Simulation summary

OFR2 gives Nb$_{6}$PtSn in Pm$\bar{3}$, cubic a ΔE$_{f}$ of -0.28 eV/atom. r2SCAN+rVV10 predicts that MgBe$_{3}$C$_{8}$ in Immm, orthorhombic has a ΔE$_{f}$ of 0.68 eV/atom.